Computed values

Task: estimate the r²SCAN result for tetragonal Ru2WO6 in I4_1/amd.
Answer: largest atom-resolved magnetic moment 0.57 μB, magnetisation μ_0M 0.00 T and FM stabilisation energy against the most favourable competing order -27 meV per magnetic atom

Q: What does r²SCAN give for monoclinic Mo6Co5Si7 in C2/m?
A: The volume per atom is 12.1 Å^3/atom.

Task: estimate the r2SCAN+rVV10 result for monoclinic Au5SbS4 in P2_1/c.
Answer: calculated min. direct gap 1.23 eV

Task: estimate the r2SCAN+rVV10 result for the (011) facet of orthorhombic Cu2O(NO3)F in Fdd2 (remark: may be polar).
Answer: surface formation energy 0.42 J/m²

Task: estimate the r2SCAN+DMFT at 600 K with a fixed double counting, paramagnetic result for cubic Ti3Mo in Fm-3m (double counting: fixed, bands: r2scan, kelvin: 600).
Answer: E_g (DMFT, paramagnetic) 0.0 eV, DMFT quasiparticle mass enhancement m*/m_b 1.19, maximum persistent local magnetic moment along one axis in the paramagnetic state (DMFT) 0.34 μB and max. local √⟨m_z²⟩ (DMFT) 1.74 μB

Task: estimate the r²SCAN result for monoclinic Sr3SnO4 in P2_1/m.
Answer: formation energy per atom -2.58 eV per atom

Task: estimate the r²SCAN result for monoclinic Ba2CaY2C3 in P2_1/m (remark: the magnetic order is undecided).
Answer: net spin moment 0.01 μ_B/atom

Task: estimate the r2SCAN+rVV10 result for the (112) facet of tetragonal SrPbAs2 in I-42d (remark: perhaps lowered by a distortion).
Answer: surface formation energy 0.33 J/m²

Q: What does r2SCAN+DMFT at 600 K with a fixed double counting, paramagnetic give for orthorhombic V11Mn8Al5 in Cmmm (double counting: fixed, bands: r2scan, kelvin: 600)?
A: The E_g (DMFT, paramagnetic) is 0.0 eV, the maximum persistent local magnetic moment along one axis in the paramagnetic state (DMFT) is 0.97 μB and the max. local √⟨m_z²⟩ (DMFT) is 2.19 μB.

Task: estimate the r2SCAN+U result for rhombohedral Zn5FeScO8 in R3m.
Answer: volume per atom 11.7 Å^3/atom

Task: estimate the HSE result for Mg3(BO3)(CO3)(OH) in C2.
Answer: bulk modulus K at the HSE06 level 92 GPa, elastic shear modulus μ at the HSE06 level 52 GPa, Young's modulus calculated with HSE06 132 GPa and specific modulus 46.5 GPa cm³/g

Task: estimate the r²SCAN result for tetragonal Ba3IrO5 in P4bm.
Answer: crystal density 6.91 g/cm^3 and atomization energy per atom 5.30 eV per atom

Q: What does the learned potential PET-MAD, at its own relaxed structure and not DFT's give for triclinic SrCu3O3 in P1?
A: The MLIP-relaxed volume is 14.23 Å^3/atom, the formation energy ΔE_f with structures relaxed and evaluated by a machine-learned interatomic potential is -1.180 eV per atom and the energy relative to competing phases from a machine-learning potential at its own optimized geometries is 137 meV/atom.

Q: What does r2SCAN+U give for orthorhombic MgNi3Mn2O8 in Imm2?
A: The volume per atom is 10.2 Å^3/atom.

Task: estimate the r²SCAN result for Ag2HfIrO5 in C2/m.
Answer: crystal density 7.89 g/cm^3, energy relative to competing phases 193 meV/atom and atomization energy per atom 5.15 eV per atom

Task: estimate the PET-MAD, harmonic, on a structure that the potential relaxed and DFT didn't result for orthorhombic Zr2GeN4 in Pnma.
Answer: lowest Γ-point optical phonon frequency from a machine-learned potential (negative if imaginary) 23 cm⁻¹, maximum phonon frequency at Γ from a machine-learned interatomic potential (no NAC) 845 cm⁻¹, lowest vibrational wavenumber among modes that double the unit cell (machine-learned force field, negative when imaginary) 51 cm⁻¹, imaginary soft-mode frequency from an ML potential (most negative value, 0 if none) 0 cm⁻¹, highest phonon frequency from a machine-learned interatomic potential 889 cm⁻¹ and average vibrational frequency calculated with a machine-learned force field 396 cm⁻¹